When IrB (#62) is calculated with OFR2 (remark: doubtful), the DOS near E$_F$ (about ±0.4 eV) is 0.139 states/eV per atom. We ran LDA on Bi at the Nb position (site 3 of 3) in BaNb$_7$O$_9$ (#123) (substitution level 1/14) and found that its DOS near E$_F$ (about ±0.4 eV) is 0.305 states/eV per atom. When Pb at the Si position (site 1 of 3) in Y$_2$Ir$_3$Si$_5$ (#15) (substitution level 1/20) is calculated with optB88-vdW, the DOS near E$_F$ (about ±0.4 eV) is 0.342 states/eV per atom. We ran vdW-DF-cx on La$_4$RuCu$_3$ (#25) and found that its DOS near E$_F$ (about ±0.4 eV) is 0.867 states/eV per atom. We ran PBEsol on ordered Mg$_{0.5}$Cd$_{2.5}$Ga (#38) and found that its DOS near E$_F$ (about ±0.4 eV) is 0.348 states/eV per atom. When Al at the Sn position (site 3 of 6) in Sn$_6$GeSi$_5$ (#6) (substitution level 1/12) is calculated with LDA, the DOS near E$_F$ (about ±0.4 eV) is 0.141 states/eV per atom. We ran PBEsol on Ca$_2$CdSbBr$_3$ (#123) and found that its DOS near E$_F$ (about ±0.4 eV) is 0.174 states/eV per atom, its Voigt–Reuss–Hill shear modulus is 18.17 GPa, its VRH Young's modulus is 46.43 GPa, its isotropic Poisson ratio (VRH) is 0.278, its aggregate compressional wave velocity V$_P$ is 3.710 km s⁻¹ and its isotropic aggregate V$_S$ is 2.058 km s⁻¹. When a neutral Ti vacancy defect (next to 1 N and 2 O) in Ti$_8$N$_4$O (#115) (26-atom simulation cell) is calculated with PBEsol, the DOS near E$_F$ (about ±0.4 eV) is 0.598 states/eV per atom. We ran r2SCAN+SOC on Ga at the Zn position in SrZnSn$_2$ (#11) (doped with 25% gallium) and found that its DOS near E$_F$ (about ±0.4 eV) is 0.222 states/eV per atom. We ran PBEsol on Mg$_7$Sc$_7$PSe$_{13}$ (#146) and found that its DOS near E$_F$ (about ±0.4 eV) is 0.501 states/eV per atom. When a substitutional Au impurity at the Cu site (Au_Cu) in L21 CeCu₂In (1 of 16 replaced) is calculated with HSE06, the DOS near E$_F$ (about ±0.4 eV) is 0.303 states/eV per atom. When Sr$_5$Ge$_3$ (#140) is calculated with HSE06, the DOS near E$_F$ (about ±0.4 eV) is 0.347 states/eV per atom. We ran PBEsol on Ti at the Al position in full-Heusler Co$_2$FeAl (substitution level 1/8) and found that its DOS near E$_F$ (about ±0.4 eV) is 0.553 states/eV per atom, its total spin moment m$_s$ of the cell is 40.06 Bohr magnetons and its maximum local spin moment is 2.757 Bohr magnetons. When Na at the Zr position in Be$_{17}$Zr$_2$ (#166) (substitution level 1/4) is calculated with HSE06, the DOS near E$_F$ (about ±0.4 eV) is 0.142 states/eV per atom. We ran HSE06 on a neutral Zn vacancy (next to 4 Ga and 8 Pd) in MgPd4Zn2Ga (P4/mmm) (32-atom cell) and found that its DOS near E$_F$ (about ±0.4 eV) is 0.234 states/eV per atom. We ran r2SCAN-L on Co at the Ni position in SrNiGe$_3$ (#107) (substitution level 1/5) and found that its DOS near E$_F$ (about ±0.4 eV) is 0.361 states/eV per atom.